First-principles data

| Formula | Case | Functional | Remark | Common logarithm of the transition-state theory (TST) rate per bond per second in 1 molar etchant at 80 °C |
|---|---|---|---|---|
| Ge–H bond breaking by F⁻ attack on Ge(SiH3)2F-H in water (cluster model for SiGe) | 3 further explicit waters, etchant at 1 mol/L, associative path | LC-ωPBE-D3(BJ)/SMD//B3LYP-D4 | this method missed its lab check; the change with temperature is unreliable; ωB97M-V's barriers for Ge and SiGe are far above those from measured etch rates | -11.9 |
| the aqueous oxidation of the Ge-Si bond of GeH(GeH3)2-SiH3 (a cluster model of SiGe) by peracetic acid | 3 further explicit waters, etchant at 1 mol/L, one-step oxidation | PBE0-D3(BJ)/SMD//B3LYP-D4 | this method missed its lab check; the change with temperature is unreliable; ωB97M-V's barriers for Ge and SiGe are far above those from measured etch rates | -3.0 |
| Si–Si oxidation reaction between the HO2⁻ anion and the Si(OH)3–SiH3 molecular cluster model of silicon in water | no further explicit waters, etchant at 1 mol/L, multistep oxidation | LC-ωPBE-D3(BJ)/SMD//B3LYP-D4 | this method missed its lab check; the change with temperature is unreliable; with so few waters the separated reactants lie too high, so the etchant seems too reactive | 6.2 |
| Si–Si oxidation reaction between the HO2⁻ anion and the Si(SiH3)2(OH)–SiH3 molecular cluster model of silicon in water | 1 further explicit water, etchant at 1 mol/L, multistep oxidation | DLPNO-CCSD(T)/CBS//B3LYP-D4 plus ωB97M-V/SMD solvation | this method missed its lab check; the change with temperature is unreliable; with so few waters the separated reactants lie too high, so the etchant seems too reactive | 8.2 |